Calculated properties

At the r2SCAN+rVV10 level, V(CN2)F (Cmcm, orthorhombic) shows a gap slope with pressure of 3.6 meV/GPa, a theoretical gap slope with log volume of -0.13 eV, a theoretical least direct gap slope with log volume of 0.01 eV, a log moment slope with log volume of 0.02 and a hydrostatic bulk modulus of 37.1 GPa.
According to r2SCAN+U+rVV10, TlMnInBr6 (P-31c, trigonal) has a hole mass (in the ab plane) of 1.7 m_e and a hole mass (along c) of 0.94 m_e.